Formula, Space group, Case, Method, Result
perovskite strontium hafnium sulfide, -, -, r2SCAN+rVV10, shear modulus of elasticity 44 GPa; E-modulus 111 GPa
Au5ZnGa, No. 63, -, G₀W₀@r2SCAN, inelastic lifetime τ of 2 eV electrons in the G0W0 approximation 16.2 fs; hot-electron inelastic mean free path at 2 eV calculated with G0W0 12.4 nm; hot-electron inelastic mean free path at 5 eV calculated with G0W0 2.9 nm; quasihole lifetime at 2 eV from one-shot GW 16.2 fs; hole IMFP at 2 eV (G0W0) 9.7 nm
Hf5O2, C2/c, (100) surface, r2SCAN meta-GGA, specific surface energy 2.08 J/m²
WSi, No. 129, (110) surface plane, r2SCAN meta-GGA, workfunction 4.52 eV